Simulation summary

Task: estimate the r²SCAN+rVV10 result for At7 Nb3 Po1 (P3m1, no. 156).
Answer: electrons per atom (filled shells, Nb 4d) 4.2, band centre from the valence band top (filled shells, Nb 4d) -1.91 eV, electrons per atom (filled shells, Po 6p) 4.1, band centre from the valence band top (filled shells, Po 6p) -2.43 eV, electrons per atom (filled shells, At 6p) 5.1 and band centre from the valence band top (filled shells, At 6p) -2.84 eV

Q: What does r2SCAN meta-GGA give for Ag1 In1 Mg1 Y1 (F-43m, no. 216)?
A: The unscreened plasma energy of free electrons is 5.16 eV, the lowest plasmon is 11.93 eV, the interband onset is 0.30 eV, the sunlight absorbed by an opaque piece is 43 %, the daylight through a 10 nm film is 27 % and the mean interband ε2 from 800 to 2500 nm is 20.

Task: estimate the r²SCAN+rVV10 result for Sc2S3-type Yb2Se3.
Answer: states at Fermi level with spin-orbit coupling 0.96 per eV per atom

Task: estimate the r2SCAN meta-GGA result for Ba4 In5 La1 (P4/mmm, no. 123).
Answer: electrons per atom (filled shells, Ba 5p) 5.9, band centre from the Fermi level (filled shells, Ba 5p) -14.10 eV, electrons per atom (filled shells, La 5d) 2.2, band centre from the Fermi level (filled shells, La 5d) -1.84 eV, electrons per atom (filled shells, La 4f) 0.1 and band centre from the Fermi level (filled shells, La 4f) -0.95 eV

Task: estimate the r2SCAN meta-GGA result for TiCo5Ga2 (I4/mmm).
Answer: mean Bader charge (Ti) 1.38 e, mean Bader charge (Co) -0.34 e and mean Bader charge (Ga) 0.16 e

Task: estimate the r²SCAN+rVV10 result for Ba2 Mn1 Te3 (Pnma, no. 62).
Answer: bulk modulus 34 GPa

Q: What does r2SCAN meta-GGA give for Al1 Pt2 Sn1 Sr1 (P4/nmm, no. 129)?
A: The colour CIELAB (L*) is 80, the colour CIELAB (a*) is 3, the colour CIELAB (b*) is 12 and the colour CIELAB (C*) is 12.

Task: estimate the HSE06 hybrid DFT result for Fr1 Ge1 H3 (Pmn2_1, no. 31).
Answer: calculated band gap 2.61 eV

Task: estimate the r2SCAN meta-GGA result for Ca1 Pt1 Y2 (Cmcm, no. 63).
Answer: states at Fermi level with spin-orbit coupling 0.98 per eV per atom and cohesive energy with spin-orbit coupling 4.50 eV/atom

Q: What does r²SCAN+rVV10 give for I8 Na6 Sn1 (Fm-3m, no. 225)?
A: The bulk over shear modulus is 1.72, the longitudinal sound speed is 2.69 km/s, the transverse sound speed is 1.54 km/s, the mean sound speed is 1.71 km/s, the Debye temperature is 156 K and the minimum lattice thermal conductivity is 0.30 W/(m K).

Task: estimate the r2SCAN meta-GGA result for Mg1 O6 Os1 Rh1 (P4_2nm, no. 102).
Answer: mean Bader basin volume (Mg) 4.5 Å³, mean Bader basin volume (Rh) 11.1 Å³, mean Bader basin volume (Os) 9.8 Å³ and mean Bader basin volume (O) 11.6 Å³

Task: estimate the r2SCAN meta-GGA result for Ca1 Ce1 Cu2 Si2 (P-3m1, no. 164).
Answer: formation energy -0.56 eV per atom